Simulation summary

ωB97X-D3(BJ) run on the gas-phase ligand exchange Sn(N(CH3)2)4 + BH3 → SnH(N(CH3)2)3 + BH2N(CH3)2 finished: singlet TS entropy relative to isolated reactants (T = 298 K, p = 1 bar) = -154.2 J/(mol K), zero-point energy correction to the activation enthalpy from separated reactants (singlet pathway) = 13.9 kJ/mol
ωB97X-D3(BJ) run on gas-phase reaction Ta(CH3)3Cl2 + HCOOH → Ta(HCOO)(CH3)2Cl2 + CH4 finished: singlet TS entropy relative to isolated reactants (T = 298 K, p = 1 bar) = -199.8 J/(mol K), zero-point energy correction to the activation enthalpy from separated reactants (singlet pathway) = 1.9 kJ/mol
ωB97X-D3(BJ) run on gas-phase ligand exchange Mo((CH3)3CN)2(N(CH3)2)2 + SiH2Cl2 → MoH((CH3)3CN)2(N(CH3)2) + SiHCl2N(CH3)2 finished: singlet TS entropy relative to isolated reactants (T = 298 K, p = 1 bar) = -230.5 J/(mol K), zero-point energy correction to the activation enthalpy from separated reactants (singlet pathway) = 12.5 kJ/mol
PBE0-D3(BJ) run on gas-phase reaction AlMe2(tBu) → AlHMe2 + Me2C=CH2 (remark: the same calculation in ωB97M-V missed its lab check) finished: entropy of activation at 298 K and 1 bar (one step) = -25 J/(mol K)